First-principles data

crystal & case & method & remark & site-to-site standard deviation of the initial-state Zr 3d binding energy shift [eV] \\
\hline
TiN(001)/monoclinic ZrO$_{2}$(010)/TiN(001) capacitor & mean line of the regular Zr atoms 3 to 5.5 Å from the metal in the monoclinic ZrO2(010) in a stack & PBEsol on r2SCAN geometries & one small model of the interface; the stack has a lower, rebuilt form & 0.23 \\
orthorhombic Hf0.5Zr0.5O2(100) on amorphous Al2O3 & mean line of the regular Zr atoms inside the orthorhombic Hf0.5Zr0.5O2 in a stack & PBEsol on HSE06 geometries & one small model of the interface; the alloy is an ordered stand-in & 0.11 \\
monoclinic ZrO2(001) on amorphous SiO2 & mean line of the regular Zr atoms inside the monoclinic ZrO2 in a stack & PBEsol on HSE06 geometries & one small model of the interface & 0.08 \\